First-principles data

| formula | symmetry | system | functional | remark | formation energy [eV] |
|---|---|---|---|---|---|
| FeCo<sub>3</sub> | R-3m, rhombohedral | neutral vacancy on the cobalt sublattice (VCo) (next to 12 Co), 36-atom host supercell, Fe-rich regime | BEEF-vdW | doubtful: it includes the strain energy of another functional's geometry | 1.7 |